Computed values

Q: What does r²SCAN give for monoclinic Tl2SnS3 in C2/m, no. 12?
A: The calculated minimum vertical gap between the valence and conduction bands is 1.21 eV.
In the lab, Tl2SnS3 (C2/m) shows a band gap of 1.44 eV (monoclinic).

Q: What does revPBE give for hexagonal close-packed Zn?
A: The K0 is 60 GPa.
Experiment gives it a bulk modulus of 59.8 GPa (300 K).